Computed values

Task: estimate the DFT (r2SCAN) result for a neutral In vacancy (V_{In}) (site 1 of 2) in Al4GaIn2P7 (Cm) (vs. pure elements, 28 atoms/cell) (remark: doubtful).
Answer: formation enthalpy 4.55 eV